Calculated properties

isolated system of one neutral hydrogen atom and one neutral calcium atom, lowest electronic state found, relative to the separate atoms / scalar-relativistic ωB97M-V (remark: not checked against measurements) / two-body interaction energy at 1.2 Å separation 2.893 eV / two-body interaction energy at 1.3 Å separation 1.358 eV / two-body interaction energy at 1.4 Å separation 0.236 eV / two-body interaction energy at 1.5 Å separation -0.564 eV
isolated system of one neutral manganese atom and one neutral lead atom, lowest electronic state found, relative to the separate atoms / scalar-relativistic LDA (remark: not checked against measurements; lacks spin-orbit coupling, which matters here) / two-body interaction energy at 1.6 Å separation 13.24 eV / two-body interaction energy at 1.8 Å separation 3.988 eV / two-body interaction energy at 2 Å separation -0.182 eV / two-body interaction energy at 2.2 Å separation -1.893 eV / two-body interaction energy at 2.4 Å separation -2.448 eV
isolated system of one neutral rubidium atom and one neutral mercury atom, lowest electronic state found, relative to the separate atoms / scalar-relativistic LDA (remark: not checked against measurements) / two-body interaction energy at 2.4 Å separation 1.705 eV / two-body interaction energy at 2.6 Å separation 0.795 eV / two-body interaction energy at 2.8 Å separation 0.286 eV / two-body interaction energy at 3 Å separation 0.010 eV / two-body interaction energy at 3.25 Å separation -0.152 eV / two-body interaction energy at 3.5 Å separation -0.207 eV
an isolated pair of neutral Br and Pd atoms, lowest electronic state found, relative to the separate atoms / scalar-relativistic LDA (remark: not checked against measurements) / two-body interaction energy at 0.7 Å separation 766.6 eV / two-body interaction energy at 0.8 Å separation 471.9 eV / two-body interaction energy at 0.9 Å separation 290.2 eV / two-body interaction energy at 1 Å separation 176.8 eV / two-body interaction energy at 1.1 Å separation 108.3 eV / two-body interaction energy at 1.2 Å separation 66.49 eV
isolated system of one neutral tungsten atom and one neutral lead atom, lowest electronic state found, relative to the separate atoms / scalar-relativistic LDA (remark: not checked against measurements) / two-body interaction energy at 0.45 Å separation 7952.3 eV / two-body interaction energy at 0.5 Å separation 5524.8 eV / two-body interaction energy at 0.6 Å separation 2846.7 eV / two-body interaction energy at 0.7 Å separation 1582.7 eV / two-body interaction energy at 0.8 Å separation 919.6 eV / two-body interaction energy at 0.9 Å separation 553.7 eV
isolated system of one neutral lanthanum atom and one neutral tantalum atom, lowest electronic state found, relative to the separate atoms / scalar-relativistic LDA (remark: not checked against measurements; lacks spin-orbit coupling, which matters here) / two-body interaction energy at 1.8 Å separation 2.152 eV / two-body interaction energy at 2 Å separation -2.806 eV / two-body interaction energy at 2.2 Å separation -4.558 eV
isolated system of one neutral neon atom and one neutral sodium atom, lowest electronic state found, relative to the separate atoms / scalar-relativistic PBE0 (remark: not checked against measurements) / two-body interaction energy at 0.1 Å separation 8367.4 eV / two-body interaction energy at 0.125 Å separation 5874.1 eV / two-body interaction energy at 0.15 Å separation 4341.5 eV / two-body interaction energy at 0.2 Å separation 2628.1 eV / two-body interaction energy at 0.25 Å separation 1709.9 eV / two-body interaction energy at 0.3 Å separation 1146.3 eV
an isolated pair of neutral Li and Mo atoms, lowest electronic state found, relative to the separate atoms / scalar-relativistic PBE0 (remark: not checked against measurements) / two-body interaction energy at 0.8 Å separation 66.74 eV / two-body interaction energy at 0.9 Å separation 42.61 eV / two-body interaction energy at 1 Å separation 27.38 eV / two-body interaction energy at 1.1 Å separation 17.86 eV / two-body interaction energy at 1.2 Å separation 11.93 eV / two-body interaction energy at 1.3 Å separation 8.281 eV
isolated system of one neutral antimony atom and one neutral iodine atom, lowest electronic state found, relative to the separate atoms / scalar-relativistic r²SCAN (remark: not checked against measurements) / two-body interaction energy at 1.4 Å separation 63.81 eV / two-body interaction energy at 1.5 Å separation 43.71 eV / two-body interaction energy at 1.6 Å separation 29.62 eV / two-body interaction energy at 1.8 Å separation 12.51 eV / two-body interaction energy at 2 Å separation 3.970 eV / two-body interaction energy at 2.2 Å separation -0.096 eV
isolated system of one neutral sodium atom and one neutral lutetium atom, lowest electronic state found, relative to the separate atoms / scalar-relativistic Hartree-Fock (remark: not checked against measurements) / two-body interaction energy at 2 Å separation 3.424 eV / two-body interaction energy at 2.2 Å separation 2.023 eV / two-body interaction energy at 2.4 Å separation 1.192 eV / two-body interaction energy at 2.6 Å separation 0.703 eV / two-body interaction energy at 2.8 Å separation 0.386 eV / two-body interaction energy at 3 Å separation 0.125 eV
isolated system of one neutral manganese atom and one neutral silver atom, lowest electronic state found, relative to the separate atoms / scalar-relativistic Hartree-Fock (remark: not checked against measurements) / two-body interaction energy at 1.2 Å separation 62.23 eV / two-body interaction energy at 1.3 Å separation 42.53 eV / two-body interaction energy at 1.4 Å separation 28.92 eV / two-body interaction energy at 1.5 Å separation 19.26 eV / two-body interaction energy at 1.6 Å separation 12.89 eV / two-body interaction energy at 1.8 Å separation 5.770 eV
isolated system of one neutral nitrogen atom and one neutral magnesium atom, lowest electronic state found, relative to the separate atoms / scalar-relativistic ωB97M-V (remark: not checked against measurements) / two-body interaction energy at 0.7 Å separation 82.07 eV / two-body interaction energy at 0.8 Å separation 52.72 eV / two-body interaction energy at 0.9 Å separation 35.42 eV / two-body interaction energy at 1 Å separation 24.20 eV / two-body interaction energy at 1.1 Å separation 16.37 eV / two-body interaction energy at 1.2 Å separation 10.79 eV
isolated system of one neutral magnesium atom and one neutral antimony atom, lowest electronic state found, relative to the separate atoms / scalar-relativistic ωB97M-V (remark: not checked against measurements) / two-body interaction energy at 0.2 Å separation 10863.0 eV / two-body interaction energy at 0.25 Å separation 6693.4 eV / two-body interaction energy at 0.3 Å separation 4446.9 eV / two-body interaction energy at 0.35 Å separation 3103.5 eV / two-body interaction energy at 0.45 Å separation 1586.4 eV / two-body interaction energy at 0.5 Å separation 1169.5 eV
an isolated pair of neutral B and V atoms, lowest electronic state found, relative to the separate atoms / scalar-relativistic CCSD(T) (remark: not checked against measurements) / two-body interaction energy at 0.1 Å separation 8468.8 eV / two-body interaction energy at 0.125 Å separation 5948.3 eV / two-body interaction energy at 0.15 Å separation 4389.0 eV / two-body interaction energy at 0.2 Å separation 2589.9 eV / two-body interaction energy at 0.25 Å separation 1623.4 eV / two-body interaction energy at 0.3 Å separation 1067.2 eV
isolated system of one neutral calcium atom and one neutral rhenium atom, lowest electronic state found, relative to the separate atoms / scalar-relativistic PBE0 (remark: not checked against measurements; lacks spin-orbit coupling, which matters here) / two-body interaction energy at 1.6 Å separation 8.454 eV / two-body interaction energy at 1.8 Å separation 3.090 eV / two-body interaction energy at 2 Å separation 1.013 eV / two-body interaction energy at 2.2 Å separation 0.191 eV / two-body interaction energy at 2.4 Å separation -0.064 eV
an isolated pair of neutral In and I atoms, lowest electronic state found, relative to the separate atoms / scalar-relativistic Hartree-Fock (remark: not checked against measurements) / two-body interaction energy at 2.4 Å separation -1.715 eV
isolated system of one neutral neon atom and one neutral aluminum atom, lowest electronic state found, relative to the separate atoms / scalar-relativistic ωB97M-V (remark: not checked against measurements; the basis may hold a barely bound electron too tightly) / two-body interaction energy at 0.125 Å separation 6874.6 eV
isolated system of one neutral germanium atom and one neutral rubidium atom, lowest electronic state found, relative to the separate atoms / scalar-relativistic CCSD(T) (remark: not checked against measurements) / two-body interaction energy at 1.5 Å separation 21.85 eV / two-body interaction energy at 1.6 Å separation 15.25 eV / two-body interaction energy at 1.8 Å separation 7.566 eV / two-body interaction energy at 2 Å separation 3.758 eV / two-body interaction energy at 2.2 Å separation 1.782 eV / two-body interaction energy at 2.4 Å separation 0.262 eV
an isolated pair of neutral Y and Tl atoms, lowest electronic state found, relative to the separate atoms / scalar-relativistic MP2 (remark: not checked against measurements; lacks spin-orbit coupling, which matters here) / two-body interaction energy at 1.8 Å separation 12.41 eV / two-body interaction energy at 2 Å separation 5.526 eV / two-body interaction energy at 2.4 Å separation 0.327 eV / two-body interaction energy at 2.6 Å separation -0.501 eV
isolated system of one neutral fluorine atom and one neutral molybdenum atom, lowest electronic state found, relative to the separate atoms / scalar-relativistic r²SCAN (remark: not checked against measurements) / two-body interaction energy at 1.1 Å separation 27.14 eV / two-body interaction energy at 1.2 Å separation 15.15 eV / two-body interaction energy at 1.3 Å separation 7.654 eV / two-body interaction energy at 1.4 Å separation 2.332 eV / two-body interaction energy at 1.5 Å separation -1.140 eV / two-body interaction energy at 1.6 Å separation -3.180 eV
isolated system of one neutral bromine atom and one neutral technetium atom, lowest electronic state found, relative to the separate atoms / scalar-relativistic r²SCAN (remark: not checked against measurements) / two-body interaction energy at 0.7 Å separation 715.8 eV / two-body interaction energy at 0.8 Å separation 445.4 eV / two-body interaction energy at 0.9 Å separation 283.4 eV
an isolated pair of neutral Na and Sc atoms, lowest electronic state found, relative to the separate atoms / scalar-relativistic PBE0 (remark: not checked against measurements) / two-body interaction energy at 1.5 Å separation 9.113 eV / two-body interaction energy at 1.6 Å separation 6.354 eV / two-body interaction energy at 1.8 Å separation 3.269 eV / two-body interaction energy at 2 Å separation 1.751 eV / two-body interaction energy at 2.2 Å separation 0.907 eV / two-body interaction energy at 2.4 Å separation 0.418 eV
isolated system of one neutral hydrogen atom and one neutral sulfur atom, lowest electronic state found, relative to the separate atoms / scalar-relativistic Hartree-Fock (remark: not checked against measurements) / two-body interaction energy at 0.6 Å separation 34.86 eV / two-body interaction energy at 0.7 Å separation 18.70 eV / two-body interaction energy at 0.8 Å separation 9.120 eV / two-body interaction energy at 0.9 Å separation 3.492 eV / two-body interaction energy at 1 Å separation 0.264 eV / two-body interaction energy at 1.1 Å separation -1.492 eV
isolated system of one neutral carbon atom and one neutral arsenic atom, lowest electronic state found, relative to the separate atoms / scalar-relativistic r²SCAN (remark: not checked against measurements) / two-body interaction energy at 0.125 Å separation 9440.6 eV / two-body interaction energy at 0.15 Å separation 6803.4 eV / two-body interaction energy at 0.2 Å separation 3869.2 eV / two-body interaction energy at 0.25 Å separation 2430.9 eV / two-body interaction energy at 0.3 Å separation 1649.6 eV / two-body interaction energy at 0.35 Å separation 1160.0 eV